DFT-r2SCAN gives Ti2Os3Si (space group I4/mmm) a ρ of 13.83 g/cm^3, a decomposition energy (negative if stable) of 6 meV atom⁻¹, a cohesive energy per atom of 7.13 eV atom⁻¹ and a D(E<sub>F</sub>) of 0.04 per eV per atom. DFT-r2SCAN gives intermetallic TiNbTc (space group I4mm) a ρ of 8.24 g/cm^3, a decomposition energy (negative if stable) of -7 meV atom⁻¹, a cohesive energy per atom of 6.17 eV atom⁻¹ and a D(E<sub>F</sub>) of 0.79 per eV per atom. DFT-r2SCAN predicts that Ir<sub>2</sub>Rh<sub>5</sub>Ta<sub>4</sub>Hf<sub>2</sub>Sb<sub>7</sub> (space group C2) has a ρ of 11.34 g/cm^3, a decomposition energy (negative if stable) of 9 meV atom⁻¹ and a cohesive energy per atom of 5.88 eV atom⁻¹. DFT-r2SCAN predicts that Ge<sub>7</sub>As<sub>5</sub> (space group Pbam) has a ρ of 4.14 g/cm^3, a decomposition energy (negative if stable) of 14 meV atom⁻¹ and a cohesive energy per atom of 3.49 eV atom⁻¹. DFT-r2SCAN predicts that the indium gallium aluminum arsenide In<sub>3</sub>Ga<sub>4</sub>Al<sub>5</sub>As<sub>12</sub> (space group I-4) has a ρ of 4.76 g/cm^3, a decomposition energy (negative if stable) of 10 meV atom⁻¹ and a cohesive energy per atom of 3.46 eV atom⁻¹. r2SCAN+U gives the palladium titanium tantalum oxide Pd<sub>3</sub>Ti<sub>2</sub>Ta<sub>2</sub>O<sub>12</sub> (space group C2/m) a ρ of 7.48 g/cm^3 and a decomposition energy (negative if stable) of 117 meV atom⁻¹. DFT-r2SCAN predicts that ordered Hf<sub>0.5</sub>Ti<sub>0.5</sub>N (space group R-3m) has a ρ of 9.95 g/cm^3, a decomposition energy (negative if stable) of 41 meV atom⁻¹, a cohesive energy per atom of 7.05 eV atom⁻¹ and a D(E<sub>F</sub>) of 0.39 per eV per atom. DFT-r2SCAN gives Mn2CoGa (space group Imm2) a ρ of 7.54 g/cm^3, a decomposition energy (negative if stable) of 40 meV atom⁻¹, a cohesive energy per atom of 3.73 eV atom⁻¹ and a D(E<sub>F</sub>) of 0.28 per eV per atom. r2SCAN+rVV10 predicts that intermetallic BaRh<sub>3</sub>IrAl<sub>4</sub> (space group P4/nmm) has a ρ of 8.10 g/cm^3, a cohesive energy per atom of 5.65 eV atom⁻¹ and a D(E<sub>F</sub>) of 0.242 per eV per atom. r2SCAN+U gives AuWSbO₆ (space group C222₁, #20) a ρ of 8.26 g/cm^3 and a decomposition energy (negative if stable) of 44 meV atom⁻¹. r2SCAN+U gives Ba2CaCrO6 (space group Fm-3m) a ρ of 5.56 g/cm^3 and a decomposition energy (negative if stable) of 98 meV atom⁻¹. r2SCAN+rVV10 predicts that calcium selenogallate (space group C2/m) has a ρ of 4.32 g/cm^3, a decomposition energy (negative if stable) of 85 meV atom⁻¹ and a cohesive energy per atom of 3.80 eV atom⁻¹. Experiment gives CaGa2Se4 (BaIn2Se4 type, Fddd) a density of 4.68 g/cm³ (directly measured density). r2SCAN+rVV10 gives LaPt2Ga4 (space group I4/mmm) a ρ of 9.40 g/cm^3, a decomposition energy (negative if stable) of 197 meV atom⁻¹, a cohesive energy per atom of 4.78 eV atom⁻¹ and a D(E<sub>F</sub>) of 0.39 per eV per atom. DFT-r2SCAN predicts that Li<sub>31</sub>CuC<sub>16</sub>N<sub>32</sub> (space group I-42m) has a ρ of 1.64 g/cm^3, a decomposition energy (negative if stable) of 12 meV atom⁻¹ and a cohesive energy per atom of 4.83 eV atom⁻¹. DFT-r2SCAN gives the barium gallium niobium oxide Ba<sub>2</sub>GaNbO<sub>6</sub> (space group Fm-3m) a ρ of 6.75 g/cm^3, a decomposition energy (negative if stable) of -5 meV atom⁻¹ and a cohesive energy per atom of 5.98 eV atom⁻¹. r2SCAN+rVV10 predicts that Cu3Hg2Be2Ga3Te10 (space group C2) has a ρ of 6.37 g/cm^3, a decomposition energy (negative if stable) of 18 meV atom⁻¹ and a cohesive energy per atom of 3.07 eV atom⁻¹. DFT-r2SCAN gives the barium lutetium oxide Ba<sub>3</sub>Lu<sub>2</sub>O<sub>6</sub> (space group I4/mmm) a ρ of 7.20 g/cm^3, a decomposition energy (negative if stable) of 16 meV atom⁻¹ and a cohesive energy per atom of 6.16 eV atom⁻¹. DFT-r2SCAN gives NbMo3O11 (space group R3m) a ρ of 3.98 g/cm^3, a decomposition energy (negative if stable) of 43 meV atom⁻¹, a cohesive energy per atom of 5.88 eV atom⁻¹ and a D(E<sub>F</sub>) of 0.11 per eV per atom. DFT-r2SCAN gives KZn₂H₅ (space group Pnma, #62) a ρ of 2.51 g/cm^3, a decomposition energy (negative if stable) of 19 meV atom⁻¹ and a cohesive energy per atom of 2.07 eV atom⁻¹. DFT-r2SCAN gives silicon arsenide (space group P6<sub>3</sub>/mmc) a ρ of 3.57 g/cm^3, a decomposition energy (negative if stable) of 16 meV atom⁻¹ and a cohesive energy per atom of 3.88 eV atom⁻¹. Experiment gives SiAs (C2/m) a density of 3.76 g/cm³. r2SCAN+U+rVV10 gives nickel dichromate (space group R-3) a ρ of 3.05 g/cm^3. DFT-r2SCAN gives MgGaGeN3 (space group Cm) a ρ of 4.97 g/cm^3, a decomposition energy (negative if stable) of 48 meV atom⁻¹ and a cohesive energy per atom of 4.46 eV atom⁻¹. r2SCAN+rVV10 gives the strontium bismuth indium oxide Sr<sub>2</sub>BiInO<sub>6</sub> (space group P2<sub>1</sub>/c) a ρ of 7.01 g/cm^3, a decomposition energy (negative if stable) of -30 meV atom⁻¹ and a cohesive energy per atom of 4.82 eV atom⁻¹. DFT-r2SCAN gives NaAgBeSiS4 (space group C2221) a ρ of 3.05 g/cm^3, a decomposition energy (negative if stable) of 68 meV atom⁻¹ and a cohesive energy per atom of 3.90 eV atom⁻¹. DFT-r2SCAN gives intermetallic Sr<sub>2</sub>CaNiCu<sub>2</sub> (space group Cmcm) a ρ of 4.28 g/cm^3, a decomposition energy (negative if stable) of 58 meV atom⁻¹, a cohesive energy per atom of 3.05 eV atom⁻¹ and a D(E<sub>F</sub>) of 0.44 per eV per atom. DFT-r2SCAN predicts that W<sub>10</sub>Ge<sub>10</sub>Si<sub>9</sub> (space group C2/m) has a ρ of 10.72 g/cm^3, a decomposition energy (negative if stable) of 70 meV atom⁻¹, a cohesive energy per atom of 5.61 eV atom⁻¹ and a D(E<sub>F</sub>) of 0.14 per eV per atom. optB86b-vdW predicts that the cesium lithium gallium arsenide Cs<sub>2</sub>LiGaAs<sub>2</sub> (space group Ibam) has a ρ of 4.73 g/cm^3 and a decomposition energy (negative if stable) of -41 meV atom⁻¹. rev-vdW-DF2 predicts that orthorhombic germanium monosulfide has a ρ of 4.15 g/cm^3 and a decomposition energy (negative if stable) of -82 meV atom⁻¹. Experiment gives GeS (Pnma) a density of 4.2 g/cm³ (orthorhombic, B16 type). r2SCAN+rVV10 predicts that the bismuth tungsten oxide BiW<sub>2</sub>O<sub>7</sub> (space group I4/mmm) has a ρ of 9.51 g/cm^3, a decomposition energy (negative if stable) of 161 meV atom⁻¹, a cohesive energy per atom of 5.90 eV atom⁻¹ and a D(E<sub>F</sub>) of 0.13 per eV per atom. r2SCAN+rVV10 predicts that Se<sub>5</sub>S (space group C2) has a ρ of 4.46 g/cm^3, a decomposition energy (negative if stable) of 11 meV atom⁻¹ and a cohesive energy per atom of 2.75 eV atom⁻¹. DFT-r2SCAN predicts that intermetallic ScTaAl<sub>2</sub> (space group I4/mmm) has a ρ of 6.63 g/cm^3, a decomposition energy (negative if stable) of 128 meV atom⁻¹, a cohesive energy per atom of 5.10 eV atom⁻¹ and a D(E<sub>F</sub>) of 0.66 per eV per atom. r2SCAN+rVV10 gives InGeSe (space group R-3m) a ρ of 5.41 g/cm^3, a decomposition energy (negative if stable) of 6 meV atom⁻¹ and a cohesive energy per atom of 3.57 eV atom⁻¹.